| crystal | space group | functional | volume [Å³ per atom] |
|---|---|---|---|
| YCrSeO6 | P-31c | PBE+U | 11.8 |
| ordered Hf0.5Ti0.5O2 | P-4m2, #115 | PBEsol | 10.2 |